gaseous SeH(iPr) (name: hydrido(isopropyl)selenium) was studied in r²SCAN-D4//ωB97X-D3(BJ) (remark: not checked against measurements; the ion is at best metastable), where its EA (adiabatic, anion made up of loosely associated fragments) equals -0.03 eV.

Within B2GP-PLYP-D3(BJ)//ωB97X-D3(BJ), gaseous TeF2 (name: tellurium difluoride) is found to have an electron affinity (adiabatic) of 2.28 eV.

gaseous SiHCl2Br (name: bromodichlorosilane) was studied in PBE0-D3(BJ)//ωB97X-D3(BJ) (remark: not checked against measurements), where its electron affinity (adiabatic) equals 0.78 eV and its vertical detachment energy of the anion equals 2.75 eV.

Within ωB97M-V//ωB97X-D3(BJ), gaseous Zr(SiH3)3 (name: tris(silyl)zirconium) (remark: not checked against measurements) is found to have an electron affinity (adiabatic) of 2.10 eV.

gaseous RuCp(allyl)(CO) (name: (allyl)(carbonyl)(cyclopentadienyl)ruthenium) was studied in PBE0-D3(BJ)//ωB97X-D3(BJ) (remark: not checked against measurements; the ion is at best metastable), where its electron affinity (adiabatic, anion rearranged) equals -0.11 eV and its anion VDE (rearranged anion structure) equals 1.92 eV.

gaseous AlH2(OtBu) (name: (tert-butoxo)dihydridoaluminium) was studied in PBE0-D3(BJ)//ωB97X-D3(BJ) (remark: not checked against measurements; the ion is at best metastable), where its electron affinity (adiabatic) equals 0.22 eV and its vertical detachment energy of the anion equals 1.00 eV.

gaseous CH3OCF2CFCF3 was studied in ωB97M-V//ωB97X-D3(BJ) (remark: not checked against measurements), where its electron affinity (adiabatic) equals 2.28 eV.

Within ωB97M-V//ωB97X-D3(BJ), gaseous CF3C(O)CHC(CF2)OH (remark: not checked against measurements) is found to have an electron affinity (adiabatic) of 2.74 eV.

Within ωB97M-V//ωB97X-D3(BJ), gaseous Ni(NH2)2 (name: diamidonickel) (remark: not checked against measurements; a structure keeps a stray imaginary mode) is found to have an electron affinity (adiabatic) of 1.23 eV and a vertical detachment energy of the anion of 1.20 eV.

gaseous HfCp(OH)3 (name: (cyclopentadienyl)trihydroxohafnium) was studied in PBE0-D3(BJ)//ωB97X-D3(BJ) (remark: not checked against measurements; the ion is at best metastable), where its electron affinity (adiabatic) equals -0.75 eV and its vertical detachment energy of the anion equals 1.09 eV.

gaseous Hf(NH2)2 (name: diamidohafnium) was studied in ωB97M-V//ωB97X-D3(BJ) (remark: not checked against measurements; the spin-orbit correction may lower a closed shell slightly too much; more diffuse functions might bind the anion more), where its electron affinity (adiabatic) equals 0.05 eV.

Within PBE0-D3(BJ)//ωB97X-D3(BJ), gaseous HSCH2CH2SH (name: 1,2-ethanedithiol) (remark: not checked against measurements; the ion is at best metastable) is found to have an EA (adiabatic, anion made up of loosely associated fragments) of -0.17 eV and a VDE of the anion (dissociated into weakly bound fragments) of 2.91 eV.

gaseous AlCl(Me-amd) (name: chloro(N,N'-dimethylacetamidinato)aluminium) was studied in ωB97M-V//ωB97X-D3(BJ) (remark: not checked against measurements), where its electron affinity (adiabatic) equals 1.03 eV.

Within r²SCAN-D4//ωB97X-D3(BJ), gaseous CF3I (name: trifluoroiodomethane) (remark: not checked against measurements) is found to have an electron affinity (adiabatic) of 1.39 eV and a vertical detachment energy of the anion of 2.72 eV.

gaseous C2F5CH=CH2 (name: 3,3,4,4,4-pentafluoro-1-butene) was studied in ωB97M-V//ωB97X-D3(BJ) (remark: not checked against measurements; the ion is at best metastable; a dipole-bound anion wouldn't show in this basis), where its adiabatic electron affinity (anion strongly elongated) equals -0.18 eV.

Within PBE0-D3(BJ)//ωB97X-D3(BJ), gaseous ClCN (name: cyanogen chloride) (remark: this method's mean absolute error is over its lab check's limit) is found to have an electron affinity (adiabatic) of 0.92 eV.